First-principles data

| crystal | symmetry | case | method | lattice parameter a [Å] | lattice constant c [Å] | ⟨d⟩ from the doped site to its 3 NNs [Å] | ΔV/V (per-atom volumes) [%] |
|---|---|---|---|---|---|---|---|
| Ge2SiC | P3m1 | antimony atom occupying a germanium lattice site (3-fold site), 1 in 18 | PBEsol | 3.573 | 5.981 | 2.452 | 2.228 |